{"compound": "monoclinic zirconium dioxide", "space_group": "P2_1/c, no. 14", "system": "pair made of a substitutional La impurity at the Zr site and an O vacancy, charge +2, spin 1/2, on the O site with 3 Zr at a mean 2.09 Å, about C1 symmetry, nucleus: Zr with 6 O at 1.98 to 2.15 Å, 2.15 Å from the atom with the most spin", "method": "DD-PBE0 on HSE06 geometries", "remark": "the isotropic part is numerically unsure by about 3 MHz; the isotropic part lacks core polarization", "isotropic ⁹¹Zr hyperfine coupling a [MHz]": 11.3}